{"formula": "diamond cubic elemental silicon", "case": "S_Si-N_Si associate, charge 0, C3v symmetry, atom: the defect's S, with 3 Si as neighbours", "xc": "r²SCAN", "largest eigenvalue of the on-site force-constant matrix (all other atoms held fixed) [eV/Å²]": 8.24, "intermediate principal value of the onsite force-constant tensor Φii (all other atoms clamped) [eV/Å²]": 8.10, "smallest eigenvalue of the on-site force-constant matrix with all other atoms held fixed [eV/Å²]": 5.10}
{"formula": "alpha-quartz silicon(IV) oxide", "case": "P_Si-B_Si associate, charge 0, C1 symmetry, atom: the defect's B, with 3 O as neighbours", "xc": "r²SCAN", "largest eigenvalue of the on-site force-constant matrix (all other atoms held fixed) [eV/Å²]": 50.3, "intermediate principal value of the onsite force-constant tensor Φii (all other atoms clamped) [eV/Å²]": 47.8, "smallest eigenvalue of the on-site force-constant matrix with all other atoms held fixed [eV/Å²]": 10.1}
{"formula": "4H-SiC", "sg": "P63mc", "case": "C on Si's site next to interstitial H, 4H polytype, charge -1, Cs symmetry, atom: the defect's H, with 1 C as neighbours", "xc": "r²SCAN", "largest eigenvalue of the on-site force-constant matrix (all other atoms held fixed) [eV/Å²]": 23.3, "intermediate principal value of the onsite force-constant tensor Φii (all other atoms clamped) [eV/Å²]": 6.59, "smallest eigenvalue of the on-site force-constant matrix with all other atoms held fixed [eV/Å²]": 6.41, "harmonic zero-point energy difference (H minus D) [meV]": 92}
{"formula": "β-trisilicon tetranitride", "sg": "P6_3/m, #176", "case": "Mg_Si-Hf_Si associate, charge -1, C1 but nearly Cs symmetry, atom: the defect's Mg, with 4 N as neighbours", "xc": "r²SCAN", "largest eigenvalue of the on-site force-constant matrix (all other atoms held fixed) [eV/Å²]": 26.2, "intermediate principal value of the onsite force-constant tensor Φii (all other atoms clamped) [eV/Å²]": 20.0, "smallest eigenvalue of the on-site force-constant matrix with all other atoms held fixed [eV/Å²]": 10.6}
{"formula": "InGaZnO4 (indium gallium zinc oxide)", "sg": "P2/m, #10", "case": "H_i-F_i associate, Ga and Zn ordered in rows, charge 0, C1 symmetry, atom: the defect's H, with 1 O as neighbours", "xc": "r²SCAN", "largest eigenvalue of the on-site force-constant matrix (all other atoms held fixed) [eV/Å²]": 46.0, "intermediate principal value of the onsite force-constant tensor Φii (all other atoms clamped) [eV/Å²]": 3.92, "smallest eigenvalue of the on-site force-constant matrix with all other atoms held fixed [eV/Å²]": 2.38, "harmonic zero-point energy difference (H minus D) [meV]": 95}
{"formula": "monoclinic HfO2", "sg": "P21/c", "case": "Si on Hf's site next to Si on Hf's site, charge -2, C1 symmetry, atom: the defect's Si with the longer distance to its nearest O, with 3 O as neighbours", "xc": "r²SCAN", "largest eigenvalue of the on-site force-constant matrix (all other atoms held fixed) [eV/Å²]": 21.1, "intermediate principal value of the onsite force-constant tensor Φii (all other atoms clamped) [eV/Å²]": 16.8, "smallest eigenvalue of the on-site force-constant matrix with all other atoms held fixed [eV/Å²]": 14.6}
{"formula": "monoclinic gallium sesquioxide", "case": "C_O-C_O associate, charge -2, at a 3-fold site of O, Ci but nearly C2h symmetry, atom: the other of the defect's two C, with 1 C and 3 Ga as neighbours", "xc": "r²SCAN", "largest eigenvalue of the on-site force-constant matrix (all other atoms held fixed) [eV/Å²]": 27.3, "intermediate principal value of the onsite force-constant tensor Φii (all other atoms clamped) [eV/Å²]": 25.6, "smallest eigenvalue of the on-site force-constant matrix with all other atoms held fixed [eV/Å²]": 23.3}